1. 3R-silver indium oxide, Rh-for-Ag substitution, 1 in every 7 substituted: r²SCAN+rVV10 computed occupied-unoccupied gap 0.077 eV
2. Ta2Mo2Se5Te3 (P3m1), neutral Ta-on-Mo antisite defect (next to 6 Se), 36-atom supercell, referenced to the pure elements: HSE06 (remark: doubtful: it includes the strain energy of another functional's geometry) energy of formation -0.9 eV
3. 1T'-TaTe2 (C2/m), I substituting for Te (site 2 of 3), 1 in 18: r²SCAN+D3(BJ) average of the 3 shortest interatomic distances from the doping site 2.958 Å
4. GeSi7 (R3m), Al-for-Si substitution (site 12 of 14), 1 in every 42 substituted: PBEsol (remark: doubtful) substitutional energy 0.8 eV
5. MgY3N (R-3c): r²SCAN+D3(BJ) V/N 23 Å^3/atom
6. Ta14AuS2 (R-3), Te-for-S substitution, 1 in every 4 substituted: PBEsol substitutional energy 3.5 eV
7. MoRuGe4 (P21/m), (100) surface plane, d_slab = 18.9 Å: PET-MAD-S 1.6 (machine-learned potential) surface energy 1.3 J/m2
8. CrPt2 (Fmmm), neutral Cr-on-Pt antisite defect, supercell of 36 atoms: r2SCAN mean outward relaxation of the nearest neighbours around the defect -0.014 Å, max. displacement of host atoms 0.046 Å
9. fergusonite lutetium orthoniobate: PBEsol V/N 12 Å^3/atom
10. Ca2PtPdSn4 (Amm2), neutral Pt vacancy, 32-atom cell: PBEsol density of states within about 0.4 eV of the Fermi energy 0.378 states/eV per atom
11. Pd2Te2SeS (P3m1), isolated sheet, 2L: r²SCAN+D3(BJ) cleavage energy E_cl 0.9 J/m2
12. SrLaPt2As2 (P-3m1): PBEsol density of states within about 0.2 eV of the Fermi energy 0.316 states/eV per atom, G_VRH 40.29 GPa, Hill Young's modulus E_H 105.7 GPa, elastic stiffness constant C11 193.5 GPa, elastic stiffness constant C12 114.2 GPa, elastic stiffness constant C13 43.28 GPa
13. Pb3SnS4 (P21/m), (010) surface plane, d_slab = 6.2 Å: LDA ionisation energy 4.8 eV
14. MgAuZn2 (I-4m2), (100) surface, 8.1 Å film: PBEsol work function φ 4.1 eV
15. Ti4CuNi (P4/mmm): r2SCAN V/N 15 Å^3/atom
16. thallic fluoride (Pnma), (100) surface plane, d_slab = 8.8 Å: HSE06 ionisation energy 9.7 eV
17. RuPt4NiGe4 (Amm2): HSE06 density of states within about 0.4 eV of the Fermi energy 0.364 states/eV per atom
18. Sc6O (P-31m), neutral Sc vacancy defect, supercell of 28 atoms: HISS density of states within about 0.4 eV of the Fermi energy 0.997 states/eV per atom
19. IrPdSi2 (Pmc21): MACE-MPA-0 (machine-learned potential) heat of formation -0.6 eV/atom
20. Ge3STe2 (P1), P substituting for S (site 2 of 2), 1 in 8: HSE06 computed maximum gap around the Fermi energy 0.514 eV, computed occupied-unoccupied gap 0.000 eV
21. Zr4FeCu3 (P4/mmm): EAM (force field) lowest optical phonon frequency at Γ (imaginary shown as negative) 78.45 cm-1
22. SnS2 (R-3m), sheet, 3 layers: PBEsol+D3(BJ) m_e* 0.38 m0
23. AcOH (F-43m): TM V/N 17 Å^3/atom
24. TiTaNb2C3 (R3m), neutral C vacancy defect (site 3 of 3), supercell of 28 atoms: r2SCAN density of states within about 0.4 eV of the Fermi energy 0.364 states/eV per atom